Crystal  Symmetry  Method  Remark  Result
Si3Sn  Fm-3m  DFT-PBEsol  -  volume 17.6 Å³ per atom
Zr3Ir2RhGa3  P-62m  PET-MAD-S 1.6 (machine-learned potential)  doubtful: it relaxed to a cell whose proportions differ from the given one's by over 8%  shear modulus (Hill average) 71.10 GPa; Young's modulus (Hill average) 185.8 GPa; elastic constant C11 264.1 GPa; elastic constant C12 108.8 GPa; elastic constant C13 132.0 GPa; elastic constant C33 183.6 GPa
LiGeP  P6$_3$mc  RPA@r2SCAN  -  energy of formation -0.34 eV per atom
TiBa$_2$OS$_3$  Immm  DFT-PBEsol  -  volume 21.8 Å³ per atom